| formula | symmetry | system | method | remark | electron band mass [m₀] | expt. |
|---|---|---|---|---|---|---|
| AlSb | F-43m | -1% uniaxial strain along [111] | PBE+D3 | doubtful: the k-points may have missed a band edge, or a crossing of bands | 0.17 | unstrained AlSb (zincblende, F-43m): electron mass 0.39 m_e (X minimum) |